Computed values

clean rutile TiO2(110), band of the symmetric Mo-O stretch of O bonded to Mo and two Ti (mixed with the Mo-O stretch of O bonded to Mo and Ti; one mode per cell) at the reacting site after the step MoO2Cl2 → MoO2Cl* + Cl*, 1.1 nm² supercell by rev-vdW-DF2 (remark: such values missed their lab check in r2SCAN+rVV10; the product may have lower forms; less sure, as it couples to atoms that were held) -> harmonic wavenumber 642 cm-1
pristine Ru(0001), band of the antisymmetric Ru-N stretch of N bonded to C and three Ru (2 modes per cell) at the reacting site after the step NMe2* → NMe* + CH3* (earlier: NMe2 is adsorbed alone), 1.0 nm² supercell by rev-vdW-DF2 (remark: not checked against measurements; the product may have lower forms) -> infrared intensity (per cell, field normal to the surface) 0.0 km/mol
an extra Sn atom in hydrogenated amorphous silicon, with 10% H, charge 0, mean over cells by DFT-r2SCAN (remark: a learned potential made the glass) -> net spin moment (at the start of migration) 0.0 μB, distance from Sn to its nearest atom (at the start of migration) 2.61 Å, strain energy of the glass (at the start of migration) 1.63 eV
borophosphosilicate glass with a 3:2:14 molar ratio of boron to phosphorus to silicon (model composition Si28B6P4O75), reaction B-O + H2S → B-SH + H-O of one molecule with one B-O bond, at one B–O bond, 1.37 Å long, picked to give a low transition state, the attacked B bound to 3 O and the leaving O bound to 1 B and 1 Si at 127° to the bond, taken at the TS by r2SCAN+rVV10 (remark: the glass is a bond-switching model) -> Bader charge of the attacked B 2.30 e, Bader charge of the leaving O -1.52 e, Bader charge of the molecule's S -0.38 e, Bader charge of the transferred H 0.46 e
rearranged form of amorphous SiO2 with free OH, after adsorbing 5.5 HF per nm², removal of one surface atom as SiF4(g), 1.45 nm² cell by rev-vdW-DF2//r2SCAN+rVV10 (remark: not checked against measurements; a rebuilt layer, which a real surface needn't reach; an upper bound; one patch of a glass that a learned potential made) -> removal energy (at the easiest site found, with any ligands taken from the surface) 1.35 eV
zinc-blende AlAs (F-43m, cubic), Ga–vacancy pair moving on the Al sublattice, path: the lowest for long-range travel, charge -3 by DFT-HSE06 (remark: a rival form or path lies close; not checked against measurements) -> lowest principal value of the saddle's elastic dipole less the ground state's orientation average (positive if it expands the crystal) -3.4 eV, middle principal value of the saddle's elastic dipole less the ground state's orientation average (positive if it expands the crystal) -1.4 eV, highest principal value of the saddle's elastic dipole less the ground state's orientation average (positive if it expands the crystal) 4.4 eV
ZnEt2 adsorbed on hydroxylated α-Al2O3(0001), with 5.1 terminal OH and 5.1 bridging OH per nm², coverage 0.73 per nm², intact by r2SCAN+rVV10 -> deformation energy of the surface 0.33 eV, deformation energy of the adsorbate 0.14 eV, interaction energy of the deformed adsorbate and surface -1.25 eV, nonlocal dispersion term of the adsorption energy -0.46 eV
freestanding (001)-oriented HfO2 thin film 6 cation layers thick, cut from the ferroelectric orthorhombic Pca2_1 phase, 1×2 slab, polar c axis, 1 added F⁻ at the positive face and as many F on O sites at the negative face per 52 Å² cell by r2SCAN+rVV10 (remark: not checked against measurements) -> change from the bulk in the spacing between cation layers 3 and 4 (counted from the polarization's positive face) 0.8 %, change from the bulk in the spacing between cation layers 4 and 5 (counted from the polarization's positive face) 1.9 %
an O vacancy near the interface of orthorhombic HfO2(100) on amorphous SiO2, 3.3 Å into the amorphous SiO2 from interface 2, at a site bonded to 2 Si by DFT-HSE06 (remark: one site in one model; a metastable level; this method missed its lab check; includes rebonding) -> vertical level above valence band of orthorhombic HfO2 (charge +1 to 0) 3.15 eV, relaxation energy after the vertical transition (charge +1 to 0) 2.32 eV, mass-weighted displacement ΔQ between the charge states (+1/0) 3.5 amu^½ Å
AlCl2I on Al-terminated D0₂₃-ZrAl3(110) by RPBE//rev-vdW-DF2 (remark: the same calculation in rev-vdW-DF2 missed its lab check) -> adsorption energy (negative if bound) -1.43 eV, formation energy (against Al(s), HCl(g), HI(g) and H2(g)) -4.25 eV
single Se atom on free-standing h-BN (monolayer), four-atom vacancy of one N and its three neighbours, 6 rim atoms → O by rev-vdW-DF2 on r2SCAN+rVV10 geometries (remark: barely checked against measurements; a site away from the opening is lower) -> binding energy (at its deepest site, against the free atom, positive if bound) 0.27 eV, energy relative to an adatom on the pristine sheet (at its deepest site) 0.40 eV
Co(CH2CHCH2)(CO)3(a) → Co(CH2CHCH2)(CO)2(a) + CO(a), CoSi2(110), Co/Si termination by rev-vdW-DF2 (remark: DFT didn't follow the whole path) -> Co-C distance in the transition state (breaking bond) 1.81 Å, magnitude of the transition state's imaginary frequency (rigid slab) 52 cm-1, net Bader charge on the adsorbate in the transition state 0.00 e, zero-point correction to the forward barrier -0.01 eV
amorphous In-Ga-Zn oxide (In:Ga:Zn = 2:1:2), O atom (bonded to 1 In and 3 Zn at 1.93 to 2.23 Å), defect-free, quenched sample 7 by LAK on r2SCAN geometries (remark: such values missed their lab check; a learned potential made the glass) -> quadrupole coupling C_Q of ¹⁷O -1.60 MHz
F⁻-assisted H2O2 oxidation of the Si–H bond in Si(SiH3)(OH)2-H in water (Si cluster model), 3 additional explicit water molecules, 1 M preassociated etchant, stepwise oxidation by ωB97M-V/SMD//B3LYP-D4 (remark: this method missed its lab check; probably too high, as this functional overestimates saddles with a long O-O bond) -> electronic energy of the second transition state relative to the separated reactants (H-O forms, Si-H breaks, O-O breaks and 2 H transfers) 57.7 kJ/mol
β-Ga2O3 (C2/m, monoclinic), complex of Zn substituting for Ga and Li substituting for Ga (Zn_Ga–Li_Ga), energetically preferred configuration in each charge state by DFT-r2SCAN (remark: not checked against measurements) -> lowest principal value of the elastic dipole (positive if it expands the crystal) (charge -1, Fermi level at the valence band top) 1.1 eV, middle principal value of the elastic dipole (positive if it expands the crystal) (charge -1, Fermi level at the valence band top) 5.7 eV, highest principal value of the elastic dipole (positive if it expands the crystal) (charge -1, Fermi level at the valence band top) 13.6 eV
gaseous AuMe3, name: trimethylgold by G0W0@ωB97X-D3(BJ)//ωB97X-D3(BJ) (remark: not checked against measurements) -> binding energy of occupied level 13 (counted from the highest, with levels of like energy grouped) 23.1 eV
abstraction Ta(CH3)3Cl2(g) + NH2(g) → Ta(CH2)(CH3)2Cl2(g) + NH3(g) by ωB97M-V//ωB97X-D3(BJ) (remark: this method missed its lab check on transition metals' reaction enthalpies) -> reaction enthalpy at 298 K -40.2 kJ/mol, Gibbs energy of reaction at 100 °C and 1 bar -45.7 kJ/mol, Gibbs energy of reaction at 200 °C and 1 bar -47.3 kJ/mol, Gibbs energy of reaction at 300 °C and 1 bar -48.9 kJ/mol, Gibbs energy of reaction at 400 °C and 1 bar -50.5 kJ/mol
zinc-blende GaP (F-43m, cubic), Re substituting for Ga (Re_Ga) by G₀W₀@r2SCAN + r2SCAN relaxation energies (remark: spin-orbit coupling matters here, and is left out; less sure for a partly filled d or f shell; not converged with the cell's size; not checked against measurements) -> transition level above valence band (+1/0) 0.53 eV, transition level above valence band (0/-1) 1.84 eV
Ga,Sc-codoped polar orthorhombic (Pca2_1) Hf0.5Zr0.5O2 with Ga on 3.12% and Sc on 3.12% of the cation sites and compensating vacancies on 1.56% of the O sites, zero pressure, one Hf15Zr15GaScO63 SQS by DFT (LDA) (remark: not checked against measurements) -> Hill bulk modulus 226 GPa, Hill shear modulus 103 GPa
decomposition of surface-bound CH3CH2O to surface-bound CH3CHO and hydrogen adatom on Pt(111) by optB88-vdW//rev-vdW-DF2 (remark: the same calculation in rev-vdW-DF2 missed its lab check) -> activation barrier from the adsorbed reactant 0.20 eV
missing O atom with H added, near the boundary of amorphous ZrO2 on amorphous Al2O3, 0.1 angstroms inside the Al2O3 (amorphous) from interface 1 by DFT-r2SCAN (remark: one site in one model; includes a wider rearrangement of the stack; not checked against measurements) -> binding energy (positive if bound) relative to interstitial H 4.7 Å into the amorphous Al2O3 (Fermi level at the CBM of amorphous ZrO2) 0.27 eV
unsaturated bond on a Si atom bonded to three C atoms, close to the interface of SiO2 on 4H-SiC(1-100), 0.2 Å into the 4H-SiC from interface 1, total charge 0, reaction: Si• + H2O → Si-OH + H by RPBE (remark: one path at one site in one model; the products have a lower arrangement; not checked against measurements) -> energy of the final state relative to the neutral dangling bond alone and H2O in the gas 0.93 eV
amorphous-phase Ti60Al15O25, quenched from the liquid, stationary atoms by r2SCAN + Kubo-Greenwood on PBEsol geometries (remark: this method missed its lab check on glasses; a learned potential made the glass) -> residual resistivity 240 μΩ cm
the aqueous cleavage of the Si-O bond of Si(OSiH3)2(O⁻)-OSiH3 (a cluster model of SiO2 in an alkali) by water, 3 further explicit waters, in pure water, associative path by B3LYP-D4/C-PCM (remark: this method missed its lab check) -> Gibbs energy rise at 25 °C (between the two points that set ωB97M-V's barrier) 84.8 kJ/mol